DFT results

| crystal | space group | method | highest polar LO phonon frequency [cm-1] |
|---|---|---|---|
| monoclinic KCoPO4·H2O | Pc | r2SCAN+U and HSE06 | 3535 |
| hexagonal lithium strontium phosphate | P6_1 | DFT-r2SCAN | 1115 |
| tetragonal Y2MoSiO8 | I-4 | DFT-r2SCAN | 943 |
| cubic Bi3Al5O12 | Ia-3d | DFT-r2SCAN | 800 |